Simulation summary

rVV10 run on Ta4SiSe8 (No. 216), (0 0 1) facet, film thickness 15.5 Å finished: electron work function = 4.27 eV
GGA-PBEsol run on ZnSb2 (No. 14), (0 0 1) facet, film thickness 12.9 Å (remark: doubtful: this method may have relaxed the cell to another structure than the given one) finished: calculated electronic band gap = 0.54 eV
DD-RSH-CAM run on CaCrF5 (C2/c), In substituting for Ca, 1 in 4 finished: calculated largest eigenvalue gap in the neighborhood of the Fermi level = 5.520 eV, calculated HOMO-LUMO gap = 2.071 eV, total magnetic moment per cell = 13 μB, maximum atom-resolved spin moment = 2.993 μB
r2SCAN+D3(BJ) run on Cd2Zn3S5 (Cm), (010) surface, 5.8 Å film finished: ionization potential = 6.15 eV
r2SCAN+rVV10 run on BaRuPtO6 (P312), (11-20) surface, 7.9 Å film finished: ionization potential = 5.72 eV
rev-vdW-DF2 run on MgSc3Ir2 (P4/mmm) finished: electronic DOS in a window of about ±0.2 eV centered on the Fermi energy = 0.453 states/eV per atom
r²SCAN run on BaIn2Sb (No. 99), In-site Sn, sublattice concentration 1/16 finished: a = 4.605 Å, c = 6.401 Å, avg. dopant–NN distance (6 neighbors) = 3.203 Å, relative variation of the volume per atom = -0.190 %
GGA-PBEsol run on Y3Cu4Si2 (No. 12) finished: formation energy per atom = -0.54 eV per atom
PBEsol+DMFT run on Ir2CoZn (P4mm), (110) surface, 5.7 Å film finished: largest long-lived d-shell local moment in the paramagnetic state = 0.894 μB, maximum equal-time d-shell moment = 1.612 μB, mass enhancement factor = 1.743
GGA-PBEsol run on HfZr2TaSe8 (C2/m), neutral Se vacancy (site 2 of 4), 24-atom cell finished: electronic DOS in a window of about ±0.4 eV centered on the Fermi energy = 0.502 states/eV per atom
r2SCAN+D3(BJ) run on Y3ScAl2N6 (C2/m) (remark: doubtful: it includes the strain energy of another functional's geometry) finished: formation energy per atom = -1.65 eV per atom
SG4 run on La6P5S (C2/m), Hf substituting for La (site 2 of 2), 1 in 18 (remark: doubtful) finished: electronic DOS in a window of about ±0.4 eV centered on the Fermi energy = 0.253 states/eV per atom
GGA-PBEsol run on Sr3NBi (No. 194), (11-20) facet, film thickness 14.5 Å finished: electron work function = 2.45 eV
HSE run on Ca3In4Ge2 (P31m), neutral In vacancy (9-fold site), 27-atom cell finished: electronic DOS in a window of about ±0.4 eV centered on the Fermi energy = 0.293 states/eV per atom
SevenNet-0 (machine-learned potential) run on Ti2TaSb (No. 123) finished: shear modulus (VRH average) = 26.43 GPa, Hill-averaged Young's modulus = 74.02 GPa, elastic modulus C11 = 153.2 GPa, elastic modulus C12 = 106.6 GPa, elastic modulus C13 = 107.0 GPa, elastic modulus C33 = 164.7 GPa
HSE run on InAl2Sb3 (No. 9) finished: min. internuclear distance = 2.662 Å
r²SCAN run on rutile VO2 finished: a = 4.545 Å, c = 2.836 Å, crystal density = 4.702 g cm⁻³, average nearest-neighbor distance = 1.913 Å, avg. distance from V to its 6 NNs = 1.919 Å [expt.: a = 4.556, c = 2.86 Å (cell with a = b), density 4.65 g/cm³ (tetragonal, theoretical density)]
GGA-PBEsol run on CsFeI2Br (No. 12) finished: shear modulus (VRH average) = 3.28 GPa, Hill-averaged Young's modulus = 8.67 GPa, frequency of the highest optical mode at Γ in the computed cell = 259.0 cm^-1, maximum atom-resolved spin moment = 3.272 μB, polycrystalline Poisson's ratio ν (Hill average) = 0.321, speed of sound (longitudinal, polycrystalline) = 1.687 km s⁻¹
GGA-PBEsol run on Lu2S2Te (No. 71), (0 1 0) facet, film thickness 7.8 Å finished: ionization potential = 5.39 eV
r²SCAN run on CoTeS2 (No. 166), neutral Co monovacancy, 28 atoms/cell finished: average displacement of first-nearest-neighbor atoms away from the defect site = 0.060 Å, largest host-atom relaxation distance = 0.285 Å
GGA-PBEsol run on AcCN2F (No. 11) (remark: without LO-TO splitting) finished: highest-frequency Γ mode without LO–TO splitting = 2026 cm^-1
HSE run on ScCu4Al (No. 216) finished: electronic DOS in a window of about ±0.4 eV centered on the Fermi energy = 0.209 states/eV per atom
r2SCAN0 run on Li4BaBi2 (No. 12) finished: calculated electronic band gap = 1.71 eV
rev-vdW-DF2 run on HfTi2Te6 (P-31m), sheet, 1 layer (remark: doubtful) finished: electronic DOS in a window of about ±0.2 eV centered on the Fermi energy = 0.486 states/eV per atom